Formula  Space group  Method  Remark  Net moment [μB per atom]
FeAu4PdSb  P4/mmm  LDA  not the ground state  0.00
Fe4CoZn5  P4/mmm  PBEsol  -  1.00